Simulation summary

At the r²SCAN level, Zr$_3$P$_2$ (Pnma) shows an imaginary part of the interband dielectric function at 0.5 eV of 53, an imaginary part of the interband dielectric function at 0.75 eV of 41, an imaginary part of the interband dielectric function at 1 eV of 31, an imaginary part of the interband dielectric function at 1.25 eV of 28, an imaginary part of the interband dielectric function at 1.5 eV of 25 and an imaginary part of the interband dielectric function at 2 eV of 18.
At the r²SCAN level, IrCoFeNb (Pmmm) shows an imaginary part of the interband dielectric function at 3 eV of 27 and an imaginary part of the interband dielectric function at 5 eV of 9.5.
At the r²SCAN level, PtCoW$_2$ (I4/mmm) shows an imaginary part of the interband dielectric function at 3 eV of 24 and an imaginary part of the interband dielectric function at 5 eV of 12.
According to r²SCAN, In$_2$Hf$_2$C (R$\bar{3}$m) has an imaginary part of the interband dielectric function at 3 eV of 14 and an imaginary part of the interband dielectric function at 5 eV of 8.4.
At the r²SCAN level, ZnNi$_{10}$P$_3$ (P$\bar{3}$m1) shows an imaginary part of the interband dielectric function at 0.5 eV of 68, an imaginary part of the interband dielectric function at 0.75 eV of 60, an imaginary part of the interband dielectric function at 1 eV of 51, an imaginary part of the interband dielectric function at 1.25 eV of 39, an imaginary part of the interband dielectric function at 1.5 eV of 28 and an imaginary part of the interband dielectric function at 2 eV of 19.
At the r²SCAN level, ZnAu$_4$Sr (C2/m) shows an imaginary part of the interband dielectric function at 0.5 eV of 93, an imaginary part of the interband dielectric function at 0.75 eV of 59, an imaginary part of the interband dielectric function at 1 eV of 38, an imaginary part of the interband dielectric function at 1.25 eV of 34, an imaginary part of the interband dielectric function at 1.5 eV of 25 and an imaginary part of the interband dielectric function at 2 eV of 13.
According to r²SCAN, Au$_4$Mg$_2$CaBa (R$\bar{3}$m) has an imaginary part of the interband dielectric function at 0.5 eV of 67, an imaginary part of the interband dielectric function at 0.75 eV of 38, an imaginary part of the interband dielectric function at 1 eV of 19, an imaginary part of the interband dielectric function at 1.25 eV of 16, an imaginary part of the interband dielectric function at 1.5 eV of 13 and an imaginary part of the interband dielectric function at 2 eV of 9.8.
According to r²SCAN, CoVB$_2$ (Pnma) has an imaginary part of the interband dielectric function at 0.5 eV of 88, an imaginary part of the interband dielectric function at 0.75 eV of 71, an imaginary part of the interband dielectric function at 1 eV of 57, an imaginary part of the interband dielectric function at 1.25 eV of 39, an imaginary part of the interband dielectric function at 1.5 eV of 30 and an imaginary part of the interband dielectric function at 2 eV of 21.
According to r²SCAN, Sn$_3$PtBa$_2$ (Fmmm) has an imaginary part of the interband dielectric function at 3 eV of 12 and an imaginary part of the interband dielectric function at 5 eV of 5.8.
At the r²SCAN level, Ga$_4$Ag$_3$MgLa$_2$ (P$\bar{4}$m2) shows an imaginary part of the interband dielectric function at 3 eV of 11 and an imaginary part of the interband dielectric function at 5 eV of 6.9.
At the r²SCAN level, Ba3Ag2Zn9 (Immm) shows an imaginary part of the interband dielectric function at 0.5 eV of 87, an imaginary part of the interband dielectric function at 0.75 eV of 46, an imaginary part of the interband dielectric function at 1 eV of 28, an imaginary part of the interband dielectric function at 1.25 eV of 23, an imaginary part of the interband dielectric function at 1.5 eV of 18 and an imaginary part of the interband dielectric function at 2 eV of 14.
According to r²SCAN, Al$_3$IrCa$_3$Ge$_2$ (P$\bar{6}$2m) has an imaginary part of the interband dielectric function at 3 eV of 12 and an imaginary part of the interband dielectric function at 5 eV of 7.2.
According to r²SCAN, RhNi$_2$Mo (Pnma) has an imaginary part of the interband dielectric function at 3 eV of 28 and an imaginary part of the interband dielectric function at 5 eV of 8.6.
According to r²SCAN, Pd$_3$Mg$_2$Si (Cmmm) has an imaginary part of the interband dielectric function at 0.5 eV of 55, an imaginary part of the interband dielectric function at 0.75 eV of 40, an imaginary part of the interband dielectric function at 1 eV of 22, an imaginary part of the interband dielectric function at 1.25 eV of 13, an imaginary part of the interband dielectric function at 1.5 eV of 8.4 and an imaginary part of the interband dielectric function at 2 eV of 5.3.
At the r²SCAN level, Ba2Pd3In4Sn (P-4m2) shows an imaginary part of the interband dielectric function at 0.5 eV of 68, an imaginary part of the interband dielectric function at 0.75 eV of 54, an imaginary part of the interband dielectric function at 1 eV of 32, an imaginary part of the interband dielectric function at 1.25 eV of 23, an imaginary part of the interband dielectric function at 1.5 eV of 26 and an imaginary part of the interband dielectric function at 2 eV of 13.
At the r²SCAN level, Mg2Au5Ga (Pbam) shows an imaginary part of the interband dielectric function at 3 eV of 5.8 and an imaginary part of the interband dielectric function at 5 eV of 3.7.
According to r²SCAN, Al$_2$PtZr (Cmcm) has an imaginary part of the interband dielectric function at 3 eV of 12 and an imaginary part of the interband dielectric function at 5 eV of 11.
According to r²SCAN, Al$_2$Pd$_2$Ir (Cmmm) has an imaginary part of the interband dielectric function at 0.5 eV of 16, an imaginary part of the interband dielectric function at 0.75 eV of 7.8, an imaginary part of the interband dielectric function at 1 eV of 16, an imaginary part of the interband dielectric function at 1.25 eV of 24, an imaginary part of the interband dielectric function at 1.5 eV of 23 and an imaginary part of the interband dielectric function at 2 eV of 16.
According to r²SCAN, Co$_6$Fe (I4/mmm) has an imaginary part of the interband dielectric function at 3 eV of 18 and an imaginary part of the interband dielectric function at 5 eV of 4.3.
According to r²SCAN, AlFeTi (Cmcm) has an imaginary part of the interband dielectric function at 0.5 eV of 46, an imaginary part of the interband dielectric function at 0.75 eV of 34, an imaginary part of the interband dielectric function at 1 eV of 31, an imaginary part of the interband dielectric function at 1.25 eV of 28, an imaginary part of the interband dielectric function at 1.5 eV of 24 and an imaginary part of the interband dielectric function at 2 eV of 19.
According to r²SCAN, ZnPd$_{14}$Hf (P4/mmm) has an imaginary part of the interband dielectric function at 0.5 eV of 80, an imaginary part of the interband dielectric function at 0.75 eV of 59, an imaginary part of the interband dielectric function at 1 eV of 53, an imaginary part of the interband dielectric function at 1.25 eV of 36, an imaginary part of the interband dielectric function at 1.5 eV of 28 and an imaginary part of the interband dielectric function at 2 eV of 20.
At the r²SCAN level, AuCu$_2$Pt$_3$ (Fddd) shows an imaginary part of the interband dielectric function at 3 eV of 12 and an imaginary part of the interband dielectric function at 5 eV of 5.0.
According to r²SCAN, Ta$_8$N (P4$_2$/mnm) has an imaginary part of the interband dielectric function at 0.5 eV of 78, an imaginary part of the interband dielectric function at 0.75 eV of 39, an imaginary part of the interband dielectric function at 1 eV of 28, an imaginary part of the interband dielectric function at 1.25 eV of 23, an imaginary part of the interband dielectric function at 1.5 eV of 24 and an imaginary part of the interband dielectric function at 2 eV of 20.
At the r²SCAN level, Mg3Rh4B2 (P2/m) shows an imaginary part of the interband dielectric function at 0.5 eV of 62, an imaginary part of the interband dielectric function at 0.75 eV of 37, an imaginary part of the interband dielectric function at 1 eV of 29, an imaginary part of the interband dielectric function at 1.25 eV of 22, an imaginary part of the interband dielectric function at 1.5 eV of 20 and an imaginary part of the interband dielectric function at 2 eV of 18.
At the r²SCAN level, Ni$_4$TaHf (Imma) shows an imaginary part of the interband dielectric function at 0.5 eV of 37, an imaginary part of the interband dielectric function at 0.75 eV of 28, an imaginary part of the interband dielectric function at 1 eV of 14, an imaginary part of the interband dielectric function at 1.25 eV of 12, an imaginary part of the interband dielectric function at 1.5 eV of 13 and an imaginary part of the interband dielectric function at 2 eV of 13.
According to r²SCAN, PrPd2Si (Pnma) has an imaginary part of the interband dielectric function at 0.5 eV of 43, an imaginary part of the interband dielectric function at 0.75 eV of 35, an imaginary part of the interband dielectric function at 1 eV of 33, an imaginary part of the interband dielectric function at 1.25 eV of 26, an imaginary part of the interband dielectric function at 1.5 eV of 28 and an imaginary part of the interband dielectric function at 2 eV of 20.
At the r²SCAN level, Zr$_2$Hf$_2$C$_3$ (C2/m) shows an imaginary part of the interband dielectric function at 3 eV of 11 and an imaginary part of the interband dielectric function at 5 eV of 8.7.
According to r²SCAN, RhCoTa (P6$_3$/mmc) has an imaginary part of the interband dielectric function at 0.5 eV of 48, an imaginary part of the interband dielectric function at 0.75 eV of 42, an imaginary part of the interband dielectric function at 1 eV of 41, an imaginary part of the interband dielectric function at 1.25 eV of 37, an imaginary part of the interband dielectric function at 1.5 eV of 29 and an imaginary part of the interband dielectric function at 2 eV of 29.
According to r2SCAN+U, RuNiSr$_2$O$_6$ (I4/m) has an imaginary part of the interband dielectric function at 0.5 eV of 1.8, an imaginary part of the interband dielectric function at 0.75 eV of 1.5, an imaginary part of the interband dielectric function at 1 eV of 1.4, an imaginary part of the interband dielectric function at 1.25 eV of 1.1, an imaginary part of the interband dielectric function at 1.5 eV of 1.2 and an imaginary part of the interband dielectric function at 2 eV of 4.4.
At the r²SCAN level, Ag$_2$Pt$_2$Ca$_5$ (Cmce) shows an imaginary part of the interband dielectric function at 0.5 eV of 62, an imaginary part of the interband dielectric function at 0.75 eV of 46, an imaginary part of the interband dielectric function at 1 eV of 33, an imaginary part of the interband dielectric function at 1.25 eV of 21, an imaginary part of the interband dielectric function at 1.5 eV of 14 and an imaginary part of the interband dielectric function at 2 eV of 9.7.
According to r²SCAN, Pd$_2$YSrP$_2$ (P$\bar{3}$m1) has an imaginary part of the interband dielectric function at 0.5 eV of 17, an imaginary part of the interband dielectric function at 0.75 eV of 15, an imaginary part of the interband dielectric function at 1 eV of 6.4, an imaginary part of the interband dielectric function at 1.25 eV of 1.1, an imaginary part of the interband dielectric function at 1.5 eV of 13 and an imaginary part of the interband dielectric function at 2 eV of 15.
At the r²SCAN level, Au$_4$AgCa (F$\bar{4}$3m) shows an imaginary part of the interband dielectric function at 3 eV of 6.3 and an imaginary part of the interband dielectric function at 5 eV of 3.6.